Computed values

Task: estimate the PBEsol on r2SCAN geometries result for Ti substituting for Ta at the (112) coherent twin boundary in tantalum (Ta) (Im-3m) (after sliding sideways from the ideal structure) (remark: not checked against measurements).
Answer: ΔE_seg (site adjacent to the fault plane, nearest position, negative = segregation favored) -0.109 eV

Q: What does r2SCAN+rVV10 on rescaled rev-vdW-DF2 geometries give for one S atom filling a single Co vacancy 0.1 Å beneath the Co/Si-terminated (100) facet of CoSi (S relaxes off the site) (remark: the same calculation in rev-vdW-DF2 missed its lab check on pure metals; the slab may have a lower magnetic state; metastable, as the impurity lies lower away from the site)?
A: The energy of the impurity at this site relative to the same kind of site 4.3 Å deep (negative means more stable here) is -5.13 eV.

Task: estimate the r²SCAN result for Ge_C at the ESF on the (111) plane in silicon carbide (SiC) (F-43m) (charge 0) (remark: not checked against measurements).
Answer: ΔE_seg (site adjacent to the fault plane, nearest position, negative = segregation favored) -0.027 eV and Δγ per 1% of sites (dilute random solution estimate) 1.6 mJ/m²

Q: What does r2SCAN (VASP) give for interstitial Fe at the (111) extrinsic stacking fault in silicon (Si) (Fd-3m) (charge 0) (remark: not checked against measurements)?
A: The segregation energy at the most favorable site in or next to the fault (negative if bound) is -0.003 eV.

Q: What does PBEsol on rescaled r2SCAN geometries (VASP) give for silicon replacing aluminum at the intrinsic stacking fault on the (111) plane in aluminum nitride (AlN) (F-43m) (charge +1) (remark: not checked against measurements; uncertain by about 0.02 eV from the potential step across the fault)?
A: The dopant segregation energy at the site closest to the fault plane, taken from the side of the polar fault with the lower dopant energy, negative values meaning segregation is favored is 0.261 eV and the dopant segregation energy at the most favorable site near the fault, taken from the side of the polar fault with the lower dopant energy, negative values meaning segregation is favored is 0.061 eV.

Task: estimate the RPBE on r2SCAN geometries result for V substituting for Cu at the (111) coherent twin boundary in copper (Cu) (Fm-3m) (remark: not checked against measurements).
Answer: ΔE_seg (site adjacent to the fault plane, nearest position, negative = segregation favored) 0.025 eV and ΔE_seg (most favorable site near the fault, negative = segregation favored) -0.001 eV

Q: What does PBEsol on rescaled r2SCAN geometries (VASP) give for silver replacing aluminum at the intrinsic stacking fault on the (111) plane in aluminum (Al) (Fm-3m) (remark: not checked against measurements)?
A: The ΔE_seg (site adjacent to the fault plane, nearest position, negative = segregation favored) is 0.020 eV and the ΔE_seg (most favorable site near the fault, negative = segregation favored) is -0.025 eV.

Task: estimate the PBEsol on r2SCAN geometries result for As substituting for Ru at the (10-12) coherent twin boundary in ruthenium (Ru) (P63/mmc) (remark: not checked against measurements; the reference site may not be converged).
Answer: E_seg at the tighter in-plane site of the fault, negative for binding -1.071 eV

Q: What does PBEsol on r2SCAN geometries give for chromium on a ruthenium site at an antiphase domain boundary lying on (112) in ruthenium aluminide (RuAl) (Pm-3m) (with a shift of 1/2[11-1], after sliding sideways from the ideal structure) (remark: not checked against measurements; this method finds another magnetic state)?
A: The ΔE_seg (site adjacent to the fault plane, nearest position, negative = segregation favored) is -0.807 eV.

Task: estimate the r²SCAN result for S on Si's site at the stacking fault on (110) in MoSi2 (I4/mmm) (with a shift of 1/4[1-11]) (remark: not checked against measurements).
Answer: ΔE_seg (site adjacent to the fault plane, nearest position, negative = segregation favored) 0.436 eV and ΔE_seg (most favorable site near the fault, negative = segregation favored) 0.065 eV

Q: What does r2SCAN (VASP) give for manganese replacing gallium at the intrinsic stacking fault on the (111) plane in gallium arsenide (GaAs) (F-43m) (charge -1) (remark: not checked against measurements; uncertain by about 0.005 eV from the potential step across the fault)?
A: The dopant segregation energy at the site closest to the fault plane, taken from the side of the polar fault with the lower dopant energy, negative values meaning segregation is favored is -0.025 eV.

Task: estimate the RPBE on r2SCAN geometries result for H interstitial at the (112) coherent twin boundary in tungsten (W) (Im-3m) (remark: not checked against measurements).
Answer: segregation energy at the lowest-energy site in the fault (negative = bound) -0.571 eV